We ran rVV10 on WNi3Pd in Cm (remark: doubtful: it includes the strain energy of another functional's geometry) and found that its WPd4–WNi4 mixing energy (I4/m endmembers as reference) is 38.91 meV atom⁻¹.